Ba4Os6O18Cl [I23, cubic] | r2SCAN | Ba 5d projected DOS at the Fermi level (states/eV per Ba atom): 0.033 | Os 5d projected DOS at the Fermi level (states/eV per Os atom): 0.55 | O 2p projected DOS at the Fermi level (states/eV per O atom): 0.12 | Cl 3p projected DOS at the Fermi level (states/eV per Cl atom): 0.003
ZrMnSn [P63/mmc, hexagonal] | r2SCAN | Zr 4d projected DOS at the Fermi level (states/eV per Zr atom): 1.11 | Mn 3d projected DOS at the Fermi level (states/eV per Mn atom): 0.57 | Sn 5s projected DOS at the Fermi level (states/eV per Sn atom): 0.009 | Sn 5p projected DOS at the Fermi level (states/eV per Sn atom): 0.25